Calculated properties

GGA-PBEsol gives the (11-20) surface of In3Ga2P4As in R3m (6.2 Å film) (remark: doubtful: it includes the strain energy of another functional's geometry) a γ_surf of 0.71 J/m2.

GGA-PBE gives a P dopant on an O site in rutile RuO2 (1 in 16) (remark: doubtful: it includes the strain energy of another functional's geometry) a substitution energy E_sub of 3.25 eV.